Simulation summary

- La2PdCuO6 in R-3, no. 148: MACE-MPA-0 (machine-learned potential) shear modulus (Hill average) 44.78 GPa, Young's modulus (Hill average) 122.3 GPa, elastic constant C11 220.0 GPa, elastic constant C12 135.4 GPa, elastic constant C13 109.8 GPa, elastic constant C33 214.5 GPa
- In2Ga2PSb3 in P3m1, no. 156: r2SCAN shear modulus (Hill average) 25.30 GPa, Young's modulus (Hill average) 64.97 GPa, elastic constant C11 82.09 GPa, elastic constant C12 36.52 GPa, elastic constant C13 25.77 GPa, elastic constant C33 112.8 GPa
- MgHg5Se6 in R3, no. 146: MACE-MPA-0 (machine-learned potential) shear modulus (Hill average) 12.86 GPa, Young's modulus (Hill average) 34.79 GPa, elastic constant C11 57.00 GPa, elastic constant C12 34.41 GPa, elastic constant C13 26.16 GPa, elastic constant C33 67.36 GPa
- Fe2Pt3Pd2 in C2/m, no. 12: EAM (force field) shear modulus (Hill average) 61.67 GPa, Young's modulus (Hill average) 170.4 GPa, Poisson's ratio (Hill average) 0.381, longitudinal speed of sound in a polycrystal 4.512 km/s, transverse speed of sound in a polycrystal 1.976 km/s, elastic Debye temperature 277.9 K